When orthorhombic Be₄BaO₅ (Pmn2₁, no. 31) is calculated with DFT-r2SCAN, the total magnetic moment per atom is 0.0 μ_B/atom.